Q: What does LAK on r2SCAN geometries give for an In atom (bonded to 6 O; 2.80 Å from the defect) at interstitial H (charge -1; as H on metal; nearest metals In at 1.8 Å, Zn at 1.9 Å, In at 2.5 Å, In at 2.8 Å and Zn at 2.8 Å) in amorphous In-Zn-O with In:Zn = 1:1 (remark: such values missed their lab check, which had only other elements; a learned potential made the glass; usually not the lowest form at this charge)?
A: The quadrupole coupling C_Q of ¹¹⁵In is 155 MHz.

Task: estimate the BEEF-vdW on rev-vdW-DF2 geometries result for an ordered monolayer of the amine C6H7N (R-NH2 → RNH2*, R = phenyl) on Ru(0001) (clean surface) (remark: not checked against measurements; a small difference, which magnifies errors).
Answer: reaction energy per added molecule (on going from 3.17 to 3.97 per nm², negative if favourable) 0.0 eV

Task: estimate the r2SCAN meta-GGA result for Nb(W) in tungsten oxide WO3 (#14) (remark: this charge state isn't settled).
Answer: local moment on the Nb atom (charge +2, in its PAW sphere) -0.02 μB

Q: What does HSE06-D3(BJ)//r2SCAN+rVV10 give for the reaction Hf* + NbCl5(g) → [1 Nb in Hf's place, with 1 Cl adsorbed]* + HfCl4(g) at a top Hf atom (originally bonded to 5 O) on uncovered amorphous HfO2 surface (1.19 nm² supercell) (remark: not checked against measurements; one patch of a glass that a learned potential made)?
A: The reaction energy of the conversion is -1.51 eV.